Computed values

Within ωB97M-V//r²SCAN+rVV10, the reaction Ga(C2H5)2* + F* + C2H6(g) → Ga(C2H5)3* + HF(g) at the added Ga atom (originally bonded to 6 F) on GaF3(01-12) carrying one additional GaF3 formula unit (2.01 nm² surface cell) (remark: not checked against measurements; a state may be metastable) is found to have a reaction energy of the ligand's uptake of 1.80 eV. Within rev-vdW-DF2//r²SCAN+rVV10, the reaction NiH* + F* + H2(g) → NiH2* + HF(g) at a top Ni atom (originally bonded to 5 F) on NiF2(110) (1.20 nm² surface cell) (remark: not checked against measurements; its electronic state is in doubt) is found to have a reaction energy of the ligand's uptake of 0.81 eV. Within ωB97M-V//r²SCAN+rVV10, the reaction Sn(CF3COO)3* + F* + CF3COOH(g) → Sn(CF3COO)4* + HF(g) at a top Sn atom (originally bonded to 6 F) on SnF4(001) (1.65 nm² surface cell) (remark: not checked against measurements; a state may be metastable) is found to have a reaction energy of the ligand's uptake of 0.07 eV. The reaction Mg* + F* + C2H6(g) → Mg(C2H5)* + HF(g) at a top Mg atom (originally bonded to 5 F) on MgF2(110) (1.58 nm² cell) was studied in RPBE//r²SCAN+rVV10 (remark: not checked against measurements), where its reaction energy of the ligand's uptake equals 3.88 eV. Within HSE06-D3(BJ)//r²SCAN+rVV10, the reaction Zr(tfac)* + Htfac(g) → Zr(tfac)2* + H* (on O) (tfac = trifluoroacetylacetonate) at a top Zr atom (originally bonded to 6 O) on pristine monoclinic ZrO2(-111) (1.33 nm² surface cell) (remark: not checked against measurements; a state may be metastable) is found to have a reaction energy of the ligand's uptake of -2.27 eV. The reaction Ga* + Cl* + H2(g) → GaH* + HCl(g) at a top Ga atom (originally bonded to 3 N and 2 Cl) on GaN(0001), with three Cl for every four top Ga atoms (1.05 nm² cell) was studied in RPBE//r²SCAN+rVV10 (remark: not checked against measurements; the polar slab has an unscreened field), where its reaction energy of the ligand's uptake equals 0.37 eV. Within r²SCAN+rVV10, the reaction Sn* + F* + HNMe2(g) → Sn(NMe2)* + HF(g) at a top Sn atom (originally bonded to 5 O and 1 F) on fluorine-terminated rutile SnO2(110) at 9.3 F nm⁻² (1.29 nm² surface cell) (remark: not checked against measurements; a ligand is more a radical than an anion; electrons also move or pair; its electronic state is in doubt; sensitive to the slab's thickness) is found to have a reaction energy of the ligand's uptake of -0.14 eV. The reaction Fe* + CH3COOH(g) → Fe(CH3COO)* + 0.5 H2(g) at the added Fe atom (originally bonded to 4 Fe) on adatom-bearing Fe(110) (1.44 nm² surface cell) was studied in r²SCAN+rVV10 (remark: not checked against measurements; a state may be metastable), where its reaction energy of the ligand's uptake equals -2.13 eV.